Computed values

## (010) PtPd₃Ni₂Si₃ surface [Amm2], d_slab = 21.1 Å
PW91 results
electron work function: 4.74 eV

## Ni2Ge [P63/mmc], (10-10) surface, 13.8 Å film
DFT (LDA) results
electron work function: 4.77 eV

## TiGeSb, (100) film, about 7 Å thick, with Lu for the outermost Sb
DFT-PBE results
electron work function: 3.27 eV

## (100) Ga₂AlNAs₂ surface [I-4m2], d_slab = 5.7 Å
DFT-PBE results
electron work function: 4.71 eV

## (110) WGeSi surface [I4mm], d_slab = 6.9 Å
DFT (LDA) results
electron work function: 4.62 eV

## (001) Mg₂Zn surface [C2/m], d_slab = 21.3 Å
DFT (LDA) results
electron work function: 3.01 eV

## (010) TaNbAsP surface [Imm2], d_slab = 6.9 Å
PW91 results
electron work function: 4.76 eV

## (100) V₃B₂ surface [P4/mbm], d_slab = 11.5 Å
DFT-r2SCAN results
electron work function: 4.09 eV